Calculated properties

r2SCAN+rVV10 + transition-state theory with a kT/h prefactor predicts that an O vacancy near the interface of HfO2/SiO2 on Si(001) (model 2) (0.8 Å into the amorphous SiO2 from interface 1, the upper (001) face of Si against SiO2, total charge 0, reaction: Si-Si + H2O → Si-OH + H-Si) (remark: one path at one site in one model; not checked against measurements) has a log10 of the zero-point-corrected forward rate per second (at 125 °C) of 0.2, a log10 of the zero-point-corrected forward rate per second (at 400 °C) of 5.6, a log10 of the zero-point-corrected reverse rate per second (at 125 °C) of -22.6 and a log10 of the zero-point-corrected reverse rate per second (at 400 °C) of -7.8.

r2SCAN + transition-state theory with a kT/h prefactor gives a Si DB (back bonds: 2 Ge, 1 Si) near the HfO$_2$/SiO$_2$/Si$_{0.75}$Ge$_{0.25}$(001) interface (Si$_{0.75}$Ge$_{0.25}$ pseudomorphic to Si) (0.6 Å into the Si0.75Ge0.25 from interface 4, the lower (001) face of Si0.75Ge0.25 against SiO2, total charge 0, reaction: Si• + H2O → Si-OH + H) (remark: one path at one site in one model; the released atom ends up bonded, not free; may include a change elsewhere in the stack; not checked against measurements) a log10 of the zero-point-corrected forward rate per second (at 125 °C) of 1.5, a log10 of the zero-point-corrected forward rate per second (at 400 °C) of 6.4, a log10 of the zero-point-corrected reverse rate per second (at 125 °C) of -1.2 and a log10 of the zero-point-corrected reverse rate per second (at 400 °C) of 4.8.

RPBE + transition-state theory with a kT/h prefactor gives a near-interface Si dangling-bond defect backed by one Si and two O in SiO$_2$ on Si(001) (model 2) (0.9 Å into the amorphous SiO2 from interface 1, total charge 0, reaction: Si• + H2 → Si-H + H) (remark: one path at one site in one model; the same calculation in HSE06 missed its lab check) a log10 of the zero-point-corrected forward rate per second (at 125 °C) of 0.7 and a log10 of the zero-point-corrected forward rate per second (at 400 °C) of 5.9.

r2SCAN + transition-state theory with a kT/h prefactor gives an O vacancy near the interface of amorphous HfO2 on amorphous Al2O3 (5.0 Å into the amorphous Al2O3 from interface 1, total charge +2, reaction: H in the O vacancy + H on a nearby anion → the vacancy + H2) (remark: one path at one site in one model; not checked against measurements) a log10 of the zero-point-corrected forward rate per second (at 125 °C) of -1.3, a log10 of the zero-point-corrected forward rate per second (at 400 °C) of 4.7, a log10 of the zero-point-corrected reverse rate per second (at 125 °C) of 10.0 and a log10 of the zero-point-corrected reverse rate per second (at 400 °C) of 11.4.

r2SCAN + transition-state theory with a kT/h prefactor predicts that a near-interface Si dangling bond with one Si–Si and two Si–O back bonds in a stack of SiO$_2$ on Si$_{0.75}$Ge$_{0.25}$(110) coherently strained to Si (1.4 Å into the amorphous SiO2 from interface 1, total charge -1, reaction: Si-H + H in a bond of the channel → bare Si + H2) (remark: one path at one site in one model; the bonds that change differ from those named; the same calculation in HSE06 missed its lab check) has a log10 of the zero-point-corrected forward rate per second (at 125 °C) of -11.5 and a log10 of the zero-point-corrected forward rate per second (at 400 °C) of -1.3.

RPBE + transition-state theory with a kT/h prefactor predicts that a threefold-coordinated Si atom with one dangling bond and three C neighbours, near the interface between SiO$_2$ and the polar (0001) and (000-1) faces of 4H-SiC (model no. 3) (0.6 Å into the 4H-SiC from interface 1, the Si face, (0001), of 4H-SiC against SiO2, total charge 0, reaction: Si• + H2 → Si-H + H) (remark: one path at one site in one model; the released atom ends up bonded, not free; the reactants have a lower arrangement; the same calculation in HSE06 missed its lab check) has a log10 of the zero-point-corrected forward rate per second (at 125 °C) of 10.3 and a log10 of the zero-point-corrected forward rate per second (at 400 °C) of 11.6.

r2SCAN+rVV10 + transition-state theory with a kT/h prefactor gives a Ga dangling bond back-bonded to three N atoms near the interface of Si$_3$N$_4$ on the polar faces of GaN (0.6 Å into the GaN from interface 1, the Ga face, (0001), of GaN against Si3N4, total charge 0, reaction: Ga• + H2 → Ga-H + H) (remark: one path at one site in one model; the released atom ends up bonded, not free; the H2 is bound to the site; not checked against measurements) a log10 of the zero-point-corrected forward rate per second (at 125 °C) of 6.6, a log10 of the zero-point-corrected forward rate per second (at 400 °C) of 9.4, a log10 of the zero-point-corrected reverse rate per second (at 125 °C) of -0.4 and a log10 of the zero-point-corrected reverse rate per second (at 400 °C) of 5.3.

r2SCAN + transition-state theory with a kT/h prefactor gives a near-interface O vacancy in HfO$_2$/SiO$_2$/strained Si$_{0.5}$Ge$_{0.5}$(001) (in-plane lattice constant of Si) (0.3 Å into the Si0.5Ge0.5 from interface 1, the upper (001) face of Si0.5Ge0.5 against SiO2, total charge 0, reaction: Si-Si + H2 → Si-H + H-Si) (remark: one path at one site in one model; not checked against measurements) a log10 of the zero-point-corrected forward rate per second (at 125 °C) of -16.5, a log10 of the zero-point-corrected forward rate per second (at 400 °C) of -4.3, a log10 of the zero-point-corrected reverse rate per second (at 125 °C) of -4.9 and a log10 of the zero-point-corrected reverse rate per second (at 400 °C) of 2.6.

HSE06 + transition-state theory with a kT/h prefactor gives a vacant O site near the interface of amorphous Al$_2$O$_3$ on bixbyite-phase In$_2$O$_3$(001) (1.9 Å into the amorphous Al2O3 from interface 2, total charge +1, reaction: H in the O vacancy → the vacancy + H on a nearby anion) (remark: one path at one site in one model; not checked against measurements) a log10 of the zero-point-corrected forward rate per second (at 125 °C) of -13.6 and a log10 of the zero-point-corrected forward rate per second (at 400 °C) of -2.6.

HSE06 + transition-state theory with a kT/h prefactor predicts that regular Ga-O bond near the a-Al$_2$O$_3$/a-InGa$_3$Zn$_2$O$_8$ interface (1.3 Å into the amorphous Al2O3 from interface 1, total charge 0, reaction: among the atoms of Ga-O + H2, a step that breaks H-H and forms O-H and Al-H) (remark: one path at one site in one model; a more direct path may be much lower; a higher saddle may be missing; not checked against measurements) has a log10 of the zero-point-corrected forward rate per second (at 125 °C) of -5.0, a log10 of the zero-point-corrected forward rate per second (at 400 °C) of 2.6, a log10 of the zero-point-corrected reverse rate per second (at 125 °C) of 6.8 and a log10 of the zero-point-corrected reverse rate per second (at 400 °C) of 9.5.

r2SCAN+rVV10 + transition-state theory with a kT/h prefactor predicts that regular Hf-O bond near the a-HfO$_2$/a-In$_3$GaZn$_2$O$_8$ interface (1.7 Å into the amorphous HfO2 from interface 2, total charge 0, reaction: Hf-O + H2 → Hf-H + H-O) (remark: one path at one site in one model; not checked against measurements) has a log10 of the zero-point-corrected forward rate per second (at 125 °C) of -1.0, a log10 of the zero-point-corrected forward rate per second (at 400 °C) of 4.9, a log10 of the zero-point-corrected reverse rate per second (at 125 °C) of 8.4 and a log10 of the zero-point-corrected reverse rate per second (at 400 °C) of 10.5.

r2SCAN+rVV10 + transition-state theory with a kT/h prefactor gives V_O defect in the interface region of a-SiO$_2$ on a-InGaZnO$_4$, interface model 2 (5.4 Å into the amorphous SiO2 from interface 1, total charge 0, reaction: Si-Si + H2 → Si-H + H-Si) (remark: one path at one site in one model; may include a change elsewhere in the stack; not checked against measurements) a log10 of the zero-point-corrected forward rate per second (at 125 °C) of -14.2, a log10 of the zero-point-corrected forward rate per second (at 400 °C) of -2.9, a log10 of the zero-point-corrected reverse rate per second (at 125 °C) of -18.0 and a log10 of the zero-point-corrected reverse rate per second (at 400 °C) of -5.1.

HISS + transition-state theory with a kT/h prefactor gives regular Hf-O bond near the a-HfO$_2$/a-In$_2$O$_3$ interface (1.5 Å into the amorphous HfO2 from interface 2, total charge 0, reaction: Hf-O + H2O → Hf-OH + H-O) (remark: one path at one site in one model; the bonds that change differ from those named; not checked against measurements) a log10 of the zero-point-corrected forward rate per second (at 125 °C) of 0.7, a log10 of the zero-point-corrected forward rate per second (at 400 °C) of 5.9, a log10 of the zero-point-corrected reverse rate per second (at 125 °C) of 9.2 and a log10 of the zero-point-corrected reverse rate per second (at 400 °C) of 10.9.

HISS + transition-state theory with a kT/h prefactor gives an O vacancy near the interface of monoclinic HfO$_2$(001) on amorphous SiO$_2$ (2.2 Å into the amorphous SiO2 from interface 1, total charge +1, reaction: among the atoms of Si-H-Si, a step that breaks Hf-O, Hf-O, Si-O, Si-O and Si-H and forms Si-Si and O-H) (remark: one path at one site in one model; a more direct path may be much lower; may include a change elsewhere in the stack; not checked against measurements) a log10 of the zero-point-corrected forward rate per second (at 125 °C) of -34.6 and a log10 of the zero-point-corrected forward rate per second (at 400 °C) of -15.0.

RPBE + transition-state theory with a kT/h prefactor gives a regular Al-O bond near the interface of Al2O3 on GaN(0001) (1.6 Å into the amorphous Al2O3 from interface 1, the Ga face, (0001), of GaN against Al2O3, total charge 0, reaction: Al-O + H2O → Al-OH + H-O) (remark: one path at one site in one model; the bonds that change differ from those named; a higher saddle may be missing; more than one step, with one saddle converged; not checked against measurements) a log10 of the zero-point-corrected forward rate per second (at 125 °C) of -2.1, a log10 of the zero-point-corrected forward rate per second (at 400 °C) of 4.3, a log10 of the zero-point-corrected reverse rate per second (at 125 °C) of 5.1 and a log10 of the zero-point-corrected reverse rate per second (at 400 °C) of 8.5.

LC-ωPBE + transition-state theory with a kT/h prefactor predicts that a Ga dangling bond (backed by three N) near the interface of SiO2 on the polar faces of GaN (0.7 Å into the GaN from interface 1, the Ga face, (0001), of GaN against SiO2, total charge 0, reaction: Ga• + H2O → Ga-OH + H) (remark: one path at one site in one model; the released atom ends up bonded, not free; an end point may not be fully relaxed; may include a change elsewhere in the stack; not checked against measurements) has a log10 of the zero-point-corrected forward rate per second (at 125 °C) of -7.1 and a log10 of the zero-point-corrected forward rate per second (at 400 °C) of 1.3.

HSE06 + transition-state theory with a kT/h prefactor gives Ge_2O≡Ge dangling bond near the Ge(001)/Al$_2$O$_3$ interface (0.3 Å into the Ge from interface 2, the lower (001) face of Ge against Al2O3, total charge 0, reaction: Ge-H → bare Ge + H in a nearby bond) (remark: one path at one site in one model; not checked against measurements) a log10 of the zero-point-corrected forward rate per second (at 125 °C) of -10.0, a log10 of the zero-point-corrected forward rate per second (at 400 °C) of -0.4, a log10 of the zero-point-corrected reverse rate per second (at 125 °C) of 8.3 and a log10 of the zero-point-corrected reverse rate per second (at 400 °C) of 10.4.

r2SCAN + transition-state theory with a kT/h prefactor predicts that an N vacancy near the interface of SiO2 on the polar faces of Al0.25Ga0.75N (1.3 Å into the Al0.25Ga0.75N from interface 1, the metal face, (0001), of Al0.25Ga0.75N against SiO2, total charge +2, reaction: H in the N vacancy → the vacancy + H on a nearby anion) (remark: one path at one site in one model; may include a change elsewhere in the stack; not checked against measurements) has a log10 of the zero-point-corrected forward rate per second (at 125 °C) of -5.3, a log10 of the zero-point-corrected forward rate per second (at 400 °C) of 2.3, a log10 of the zero-point-corrected reverse rate per second (at 125 °C) of -11.0 and a log10 of the zero-point-corrected reverse rate per second (at 400 °C) of -1.0.

r2SCAN + transition-state theory with a kT/h prefactor predicts that near-interface oxygen vacancy in a-Al$_2$O$_3$/a-In$_3$GaZn$_2$O$_8$ (0.4 Å into the amorphous Al2O3 from interface 1, total charge +1, reaction: H in the O vacancy → the vacancy + H on a nearby anion) (remark: one path at one site in one model; not checked against measurements) has a log10 of the zero-point-corrected forward rate per second (at 125 °C) of -12.8, a log10 of the zero-point-corrected forward rate per second (at 400 °C) of -2.1, a log10 of the zero-point-corrected reverse rate per second (at 125 °C) of 3.6 and a log10 of the zero-point-corrected reverse rate per second (at 400 °C) of 7.7.

RPBE + transition-state theory with a kT/h prefactor gives regular Ga-O bond near the a-HfO$_2$/a-InGaZnO$_4$ interface (1.4 Å into the amorphous InGaZnO4 from interface 2, total charge 0, reaction: among the atoms of Ga-O + H2, a step that breaks Ga-O and H-H and forms Ga-O, In-H, Zn-O and O-H) (remark: one path at one site in one model; a more direct path may be much lower; not checked against measurements) a log10 of the zero-point-corrected forward rate per second (at 125 °C) of 3.4, a log10 of the zero-point-corrected forward rate per second (at 400 °C) of 7.5, a log10 of the zero-point-corrected reverse rate per second (at 125 °C) of 2.6 and a log10 of the zero-point-corrected reverse rate per second (at 400 °C) of 7.0.

HSE06 + transition-state theory with a kT/h prefactor predicts that an N DB with two Ga back bonds and one Al back bond near the Si$_3$N$_4$/Al$_{0.25}$Ga$_{0.75}$N interfaces on the polar faces (0.8 Å into the Al0.25Ga0.75N from interface 2, the N face, (000-1), of Al0.25Ga0.75N against Si3N4, total charge 0, reaction: N• + H2 → N-H + H) (remark: one path at one site in one model; the released atom ends up bonded, not free; more than one step, with one saddle converged; not checked against measurements) has a log10 of the zero-point-corrected forward rate per second (at 125 °C) of 9.1, a log10 of the zero-point-corrected forward rate per second (at 400 °C) of 10.9, a log10 of the zero-point-corrected reverse rate per second (at 125 °C) of 4.1 and a log10 of the zero-point-corrected reverse rate per second (at 400 °C) of 7.9.

HSE06 + transition-state theory with a kT/h prefactor predicts that V_N near the Si$_2$N$_2$O/Si(001) interface (0.2 Å into the Si from interface 1, total charge +1, reaction: the N vacancy + H2 → 2 H on its cations) (remark: one path at one site in one model; not checked against measurements) has a log10 of the zero-point-corrected forward rate per second (at 125 °C) of 0.1, a log10 of the zero-point-corrected forward rate per second (at 400 °C) of 5.6, a log10 of the zero-point-corrected reverse rate per second (at 125 °C) of -18.0 and a log10 of the zero-point-corrected reverse rate per second (at 400 °C) of -5.1.

HSE06 + transition-state theory with a kT/h prefactor gives an O vacancy in the interfacial region between Al$_2$O$_3$ and the Ga-terminated GaAs(001) substrate (5.8 Å into the amorphous Al2O3 from interface 1, the upper cation-terminated (001) face of GaAs against Al2O3, total charge +1, reaction: H in the O vacancy → the vacancy + H on a nearby anion) (remark: one path at one site in one model; an end point may not be fully relaxed; not checked against measurements) a log10 of the zero-point-corrected forward rate per second (at 125 °C) of -14.3, a log10 of the zero-point-corrected forward rate per second (at 400 °C) of -3.0, a log10 of the zero-point-corrected reverse rate per second (at 125 °C) of 10.1 and a log10 of the zero-point-corrected reverse rate per second (at 400 °C) of 11.5.

HSE06 + transition-state theory with a kT/h prefactor gives a Si dangling bond (backed by two Si and one O) near the interface of Al2O3 on Si(001) (0.6 Å into the Si from interface 1, the upper (001) face of Si against Al2O3, total charge +1, reaction: Si-H + H on an anion → bare Si + H2) (remark: one path at one site in one model; this method missed its lab check) a log10 of the zero-point-corrected forward rate per second (at 125 °C) of -0.8 and a log10 of the zero-point-corrected forward rate per second (at 400 °C) of 5.0.